First-principles data

Compound & Symmetry & Case & Functional & Result & experimental value \\
\hline
rutile manganous fluoride & - & - & r²SCANh & calculated band gap 4.25 eV & band gap 9.0 eV (rutile) \\
Ga2AlAs2Sb & P3m1 & - & r2SCAN & Debye temperature from elastic constants 329.7 K & - \\
CsK2V8O17 & Cm & - & r2SCAN & highest spin magnetic moment among all atomic sites 1.740 Bohr magnetons & - \\
trigonal ordered ZnS$_{0.5}$Se$_{0.5}$ & P3m1 & +1% biaxial strain in the (0001) plane & r2SCAN & volume 21.4 Å³ per atom & - \\